orthorhombic CaCu4O6Sr (space group No. 25) by GAM (remark: doubtful: it includes the strain energy of another functional's geometry) → formation energy -1.03 eV per atom